Calculated properties

At the RPBE on r2SCAN geometries level, Re_Ta substitutional defect in amorphous Ta39Al14N47 (site average) (remark: not checked against measurements; a learned potential made the glass; some hops don't start from their lowest state; sites were chosen for an easy hop of the host's atom) shows a binding energy to a neighboring Ta vacancy (positive = attractive) of -0.28 eV, a vacancy exchange barrier with a neighboring Ta vacancy of 1.15 eV and a vacancy-mechanism activation energy referenced to Ta self-diffusion, ΔEm − Eb with Eb positive for attraction of 0.00 eV.
At the DD-PBE0 on HSE06 geometries level, the N_O-La_Zr complex in baddeleyite (zirconium(IV) oxide) (charge +1, spin 1/2, on the O site with 3 Zr at a mean 2.09 Å, about C1 symmetry, nucleus: Zr with 6 O at 2.06 to 2.29 Å and 1 N at 2.31 Å, 2.31 Å from the atom with the most spin) (remark: the isotropic part is numerically unsure by about 3 MHz; the isotropic part lacks core polarization) shows a ⁹¹Zr Fermi contact term A_iso of 9.40 MHz.
According to r2SCAN+rVV10, a wurtzite Zn0.67Mg0.33O(0001) capacitor with short-circuited Cu(111) electrodes (t = 8 cation layers, ordered zigzag chains of minority cations, fcc Cu strained to film, monodomain, abrupt interfaces, layers numbered along +P) (remark: not checked against measurements) has an average Bader charge of the cations in cation plane 1 of 1.40 e, an average Bader charge of the cations in cation plane 2 of 1.41 e, an average Bader charge of the cations in cation plane 3 of 1.41 e, an average Bader charge of the cations in cation plane 4 of 1.41 e, an average Bader charge of the cations in cation plane 5 of 1.41 e and an average Bader charge of the cations in cation plane 6 of 1.41 e.
According to HSE06 ΔSCF on r2SCAN geometries, the nearest metal to an H on metal at an O vacancy holding one H (charge -1; with two electrons trapped on metals) in underdense amorphous InGaZnO4 of density 5.53 g/cm³ (remark: not checked against measurements; a learned potential made the glass; some sites may ionize in a larger cell; some sites aren't minima in HSE06; most sites are probably less stable than at charge +1) has a site-to-site variation (1σ) in the In 3d core-level shift across the 4 sites where the atom in question is In of 0.14 eV.
According to r2SCAN+rVV10, a RuAl(110)/FE-Hf0.5Zr0.5O2(001) (Pca2_1)/RuAl(110) junction at zero bias (short circuit) (8 cation planes thick, ordered alloy, CsCl-type RuAl strained to fit the film, abrupt single-domain model, polarization counted from cubic fluorite, with 1/2 O removed and 1/2 F added for each outermost cation at its top interface, polarized toward the top interface, at the interface that the polarization points away from) (remark: not checked against measurements) has an area-normalised count of contacts from film oxygen to electrode aluminum of 7.6 per nm², a minimum distance between O in the film and Al in the electrode of 1.83 Å, an interatomic distance averaged over O(film)···Al(electrode) contacts of 1.86 Å, an area-normalised count of contacts from film oxygen to electrode ruthenium of 11.4 per nm², a minimum distance between O in the film and Ru in the electrode of 2.14 Å and an interatomic distance averaged over O(film)···Ru(electrode) contacts of 2.22 Å.
At the HSE06 level, Bi on Ge's site next to S on Ge's site in diamond-cubic Ge (space group Fd-3m) (net spin 0 μB at charge +1 and 1 μB at charge 0) (remark: it has rearranged away from the named sites; one charge is never the lowest (negative U); from an extrapolated curve; such values missed their lab check) shows a relaxation energy in charge state 0, from the equilibrium geometry of charge state +1 of 0.22 eV and a Huang–Rhys factor in charge state 0, starting from the geometry of charge state +1 of 23.
According to r2SCAN, the Ta_Hf-C_O complex in ferroelectric orthorhombic hafnium(IV) oxide (most stable configuration of each charge state) (remark: not checked against measurements) has a lowest eigenvalue of the elastic dipole tensor in charge state -3, with the Fermi level at the VBM (positive for lattice expansion) of 8.4 eV, a middle principal elastic dipole moment at charge -3, Fermi level at VBM (sign convention: positive expands the crystal) of 12.0 eV and a P_max(q = -3, EF = E_VBM), largest eigenvalue of the elastic dipole tensor (positive = expansion) of 24.6 eV.
According to a mean-field microkinetic model on rev-vdW-DF2 (worse than guessing on published processes), thermal ALD of Ir on Ir(100) from Ir(C2H4)2Cp, then H2O (doses: 10 Pa for 2 s then 100 Pa for 10 s, with 5 s purges) (remark: this model missed its lab check; the model has no sink for the precursor's carbon, so any that stays limits growth; rests on which adsorbates are assumed to crowd each other; the precursor may go on decomposing, so the real window may end far lower; the film may be impure) has a lower limit of the ALD temperature window (scanned from 50 to 400 °C) of 225 °C.
At the PBEsol level, (Zn, Ti) co-doped layered hexagonal AlN with 8.33% Zn and 8.33% Ti on the cation sites, layers held flat (in-plane lattice fixed to that of wurtzite (0001) at +1% biaxial strain, one Al40Zn4Ti4N48 special quasirandom structure) (remark: not checked against measurements) shows a lattice constant a of 3.176 Å and a c of 4.409 Å.
At the r2SCAN molecular dynamics level, one impact of a neutral 25 eV Ar atom on GaN(0001) carrying 3 Cl per 4 outermost Ga (at normal incidence, aiming point 0.1 Å from the highest-lying atom (Cl), impact line 0.13 Å from Cl 2.1 Å higher than the top and 0.40 Å from Ga at the top, slab temperature 0 K, depths taken below the host's highest atom, negative above it) (remark: one trajectory, not a mean) shows a projectile nearest-neighbour distance after 1.2 fs of 3.67 Å, a projectile nearest-neighbour distance after 7.1 fs of 3.02 Å, a projectile nearest-neighbour distance after 13 fs of 2.38 Å, a projectile nearest-neighbour distance after 19.4 fs of 1.80 Å, a projectile nearest-neighbour distance after 24.2 fs of 1.60 Å and a projectile nearest-neighbour distance after 38.4 fs of 2.22 Å.
At the r2SCAN+rVV10 level, the band of the wag of NH2 bonded to Si (3 modes per cell) on β-phase Si3N4 (0001) surface with areal densities of 6.0 NH2/nm² and 6.0 NH/nm² (1.5 nm² supercell) (remark: less sure, as it couples to atoms that were held) shows a participation of the named motion in the band of 58 %.
According to ωB97M-V/SMD//B3LYP-D4, the fourth transition state in the aqueous oxidation of the Ge-Si bond of Ge(SiH3)2(OH)-SiH3 (a cluster model of SiGe) by H2O2 (3 further explicit waters, etchant at 1 mol/L, multistep oxidation; at this point: Ge-O forms and O-O breaks) has a central Ge atomic charge (IAO) of -0.04 e, a q_IAO(leaving Si) of 1.02 e and a Wiberg bond order (WBO) of the forming germanium–oxygen bond of 0.13.